First-principles data

Hf2ZrGeO8 [Pm] / PBEsol / reciprocal of the direction-averaged inverse hole effective mass 2.763 m_0
AgSbS16F6 [C2/c] / r2SCAN+D3(BJ)-ATM (remark: doubtful) / reciprocal of the direction-averaged inverse hole effective mass 3.360 m_0
Al4 Ga1 N5 [I4/m, #87], -1.5% uniaxial strain parallel to [100] / mTASK / reciprocal of the direction-averaged inverse hole effective mass 0.581 m_0
Hf1 O3 [Cmcm, #63] / N12 (remark: doubtful) / reciprocal of the direction-averaged inverse hole effective mass 3.527 m_0
LiNbO3-type MgTiO3 [R3c, #161] / MGGAC / reciprocal of the direction-averaged inverse hole effective mass 1.984 m_0
C16H11BrO [P2_1/c, #14] / r2SCAN+rVV10 / reciprocal of the direction-averaged inverse hole effective mass 4.603 m_0
fcc Xe [Fm-3m] / r2SCAN+rVV10 (remark: doubtful) / reciprocal of the direction-averaged inverse hole effective mass 1.325 m_0
body-centered tetragonal NbO2 [I4_1/a, #88] / optPBE-vdW / reciprocal of the direction-averaged inverse hole effective mass 2.838 m_0
rhombohedral BN, +4.5% shear, axes [1-100] and [11-20] / LDA (remark: doubtful) / reciprocal of the direction-averaged inverse hole effective mass 0.895 m_0
InSe, sheet, +1.6% uniaxial strain along a shortest lattice vector / PBEsol (remark: doubtful) / reciprocal of the direction-averaged inverse hole effective mass 4.348 m_0
Na1 Nb1 O6 W1 [P-42_1m, #113], under biaxial strain of -0.5% in the (001) plane / PBEsol / reciprocal of the direction-averaged inverse hole effective mass 3.303 m_0 / energy relative to the unstrained structure 0.585 meV/atom / average in-plane stress (tensile positive) -1.359 GPa
Hg2Zn5S5Se2 [R3m] / SG4 / reciprocal of the direction-averaged inverse hole effective mass 0.303 m_0
La2 O6 Pb1 Sr1 [R-3, #148] / LAK / reciprocal of the direction-averaged inverse hole effective mass 1.200 m_0
Au1 Cs3 Ge4 [Pmmn, #59], -0.5% uniaxial strain parallel to [010] / r2SCAN (remark: doubtful) / reciprocal of the direction-averaged inverse hole effective mass 0.468 m_0
S1 Se1 Si1 [P2_1/c, #14], -2% uniaxial strain parallel to [001] / rev-vdW-DF2 (remark: doubtful) / reciprocal of the direction-averaged inverse hole effective mass 1.513 m_0
Ba2 Bi1 Li2 P1 [P-6m2, #187] / WC / reciprocal of the direction-averaged inverse hole effective mass 0.228 m_0
Ga3 In1 P4 [P3m1, #156], under biaxial strain of -3% in the (10-10) plane / r2SCAN+rVV10 / reciprocal of the direction-averaged inverse hole effective mass 0.330 m_0 / energy relative to the unstrained structure 23.14 meV/atom / average in-plane stress (tensile positive) -5.857 GPa
Ga2Te5 [I4/m], +3.38% shear strain between [001] and [100] / AM05 (remark: doubtful) / reciprocal of the direction-averaged inverse hole effective mass 0.305 m_0
B1 Ga1 N2 [P-6m2, #187], at 1 GPa / r2SCAN+D4 (remark: doubtful) / reciprocal of the direction-averaged inverse hole effective mass 0.512 m_0
Cd3 Mg3 S1 Se5 [P3m1, #156] / vdW-DF-cx / reciprocal of the direction-averaged inverse hole effective mass 0.420 m_0
In1 N2 Sc1 [P3m1, #156], -1.2% uniaxial strain parallel to [0001] / WC / reciprocal of the direction-averaged inverse hole effective mass 0.591 m_0
As1 Cs1 Na1 Rb1 [P6_3mc, #186], at 4 GPa / PBEsol (remark: doubtful: two programs disagree under PBEsol) / reciprocal of the direction-averaged inverse hole effective mass 3.229 m_0
Bi1 O6 Sb1 Sr2 [R-3, #148], at 8 GPa / rSCAN / reciprocal of the direction-averaged inverse hole effective mass 1.029 m_0
Mg2AgGaTe3Se [Cm] / r2SCAN / reciprocal of the direction-averaged inverse hole effective mass 0.416 m_0 / polycrystalline shear modulus in the Voigt-Reuss-Hill approximation 15.73 GPa / Young's modulus (Voigt–Reuss–Hill average) 42.13 GPa / isotropic Poisson ratio (VRH) 0.339 / aggregate compressional wave velocity V_P 3.707 km/s
Al1 In1 O8 Ta2 [Cm, #8] / N12 / reciprocal of the direction-averaged inverse hole effective mass 3.077 m_0
F8 Ge2 Zr1 [C2/m, #12], ε = +1% along [010], all other strain components zero / r2SCAN+rVV10 (remark: doubtful) / reciprocal of the direction-averaged inverse hole effective mass 1.575 m_0
Ba1 Br6 La1 Na1 [P3, #143], under biaxial strain of +1% in the (0001) plane / PBEsol (remark: doubtful) / reciprocal of the direction-averaged inverse hole effective mass 0.836 m_0
Pb1 Rb2 Se2 [Ibam, #72], in the Rb2PbTe2 lattice / r2SCAN / reciprocal of the direction-averaged inverse hole effective mass 2.798 m_0
Cs1 F3 Ni1 [Pm-3m, #221] / PBEsol (remark: not the ground state; doubtful) / reciprocal of the direction-averaged inverse hole effective mass 3.980 m_0
S [P3_221, #154], (11-20) in-plane biaxial strain of +4.5%, no out-of-plane cell relaxation / r2SCAN+D3(BJ) / reciprocal of the direction-averaged inverse hole effective mass 1.341 m_0 / energy relative to the unstrained structure 23.57 meV/atom / average in-plane stress (tensile positive) 3.370 GPa
C4H20B4Br2N2O6 [P-1, #2], at 3 GPa / r2SCAN+D3(BJ)-ATM+SOC (remark: doubtful) / reciprocal of the direction-averaged inverse hole effective mass 3.878 m_0
Ga2SeS [Cm] / TASK / reciprocal of the direction-averaged inverse hole effective mass 0.379 m_0